{"formula": "K4BeAs2", "sg": "R-3m, No. 166", "case": "neutral beryllium antisite on the arsenic site (Be_As), 49-atom simulation cell", "xc": "r2SCAN", "net magnetic moment of the simulation cell (spin only) [Bohr magnetons]": 3, "maximum local spin moment [Bohr magnetons]": 0.376}
{"formula": "PtNi3O6", "sg": "R3, No. 146", "case": "neutral oxygen-site vacancy (V_O) (site 2 of 2), 40-atom simulation cell", "xc": "r2SCAN", "net magnetic moment of the simulation cell (spin only) [Bohr magnetons]": 0.000, "maximum local spin moment [Bohr magnetons]": 1.621}
{"formula": "NaAlSe2", "sg": "I-42d, No. 122", "case": "bromine atom occupying a selenium lattice site (Br_Se), 1/16 substitution", "xc": "mTASK", "net magnetic moment of the simulation cell (spin only) [Bohr magnetons]": 0.996, "maximum local spin moment [Bohr magnetons]": 0.150}
{"formula": "CaGa2As2O7", "sg": "R32, No. 155", "case": "fluorine atom occupying an oxygen lattice site (F_O) (2-fold site), 1/21 substitution", "xc": "WC", "net magnetic moment of the simulation cell (spin only) [Bohr magnetons]": 0.991, "maximum local spin moment [Bohr magnetons]": 0.102}
{"formula": "HfSnS2Se2", "sg": "P-3m1", "case": "Bi substituting for Sn, 1 in 4", "xc": "LDA", "remark": "doubtful", "net magnetic moment of the simulation cell (spin only) [Bohr magnetons]": 0.350, "maximum local spin moment [Bohr magnetons]": 0.038}
{"formula": "YCd2BiO6", "sg": "R3, No. 146", "case": "neutral interstitial hydrogen atom (H_i), 30-atom simulation cell", "xc": "vdW-DF2", "net magnetic moment of the simulation cell (spin only) [Bohr magnetons]": 0.914, "maximum local spin moment [Bohr magnetons]": 0.156}
{"formula": "tausonite (SrTiO3)", "case": "zirconium atom occupying a strontium lattice site (Zr_Sr), 12.5% Zr doping", "xc": "TASK", "remark": "doubtful: the moment doesn't fit the electron count, so bands are partly filled on this k-mesh", "net magnetic moment of the simulation cell (spin only) [Bohr magnetons]": 0.863, "maximum local spin moment [Bohr magnetons]": 0.530}
{"formula": "ZnAl2Se4", "sg": "P-42m, No. 111", "case": "gallium atom occupying a zinc lattice site (Ga_Zn), 1/8 substitution", "xc": "PBEsol", "remark": "doubtful", "net magnetic moment of the simulation cell (spin only) [Bohr magnetons]": 0.500, "maximum local spin moment [Bohr magnetons]": 0.121}
{"formula": "SrTiF5", "sg": "C2/c, No. 15", "case": "neutral fluorine self-interstitial (F_i), 28-atom simulation cell", "xc": "mBEEF", "net magnetic moment of the simulation cell (spin only) [Bohr magnetons]": 3, "maximum local spin moment [Bohr magnetons]": 0.908}
{"formula": "K3LiIrO4", "sg": "C2/c, No. 15", "case": "neutral potassium-site vacancy (V_K) (4-fold site), 36-atom simulation cell", "xc": "PBEsol", "net magnetic moment of the simulation cell (spin only) [Bohr magnetons]": 11, "maximum local spin moment [Bohr magnetons]": 1.195}
{"formula": "LaTaO4", "sg": "Cmc21", "case": "Nb substituting for La, 1 in 4", "xc": "r2SCAN", "net magnetic moment of the simulation cell (spin only) [Bohr magnetons]": 1.915, "maximum local spin moment [Bohr magnetons]": 1.010}
{"formula": "VTiTaO6", "sg": "P42nm", "case": "neutral Ti-on-V antisite, 36-atom cell", "xc": "SCAN+rVV10", "net magnetic moment of the simulation cell (spin only) [Bohr magnetons]": 7, "maximum local spin moment [Bohr magnetons]": 2.017}
{"formula": "Ba2LaRuO6", "sg": "P-1, No. 2", "case": "lutetium atom occupying a barium lattice site (Lu_Ba), 12.5% Lu doping", "xc": "r2SCAN", "remark": "not the ground state; doubtful", "net magnetic moment of the simulation cell (spin only) [Bohr magnetons]": 11}
{"formula": "IrCo14Ni", "sg": "P4/mmm", "case": "Ga substituting for Co (site 5 of 5), 1 in 28", "xc": "r2SCAN", "remark": "doubtful", "net magnetic moment of the simulation cell (spin only) [Bohr magnetons]": 52.95}
{"formula": "wurtzite AlN", "sg": "P63mc", "case": "Pd substituting for Al, 1 in 36", "xc": "r2SCAN", "net magnetic moment of the simulation cell (spin only) [Bohr magnetons]": 3, "maximum local spin moment [Bohr magnetons]": 1.180}
{"formula": "Ag3PSe4", "sg": "Pmn2_1, No. 31", "case": "iron atom occupying a phosphorus lattice site (Fe_P), 1/4 substitution", "xc": "PBEsol+SOC", "net magnetic moment of the simulation cell (spin only) [Bohr magnetons]": 3.003, "maximum local spin moment [Bohr magnetons]": 2.575, "maximum absolute local orbital moment [Bohr magnetons]": 0.085}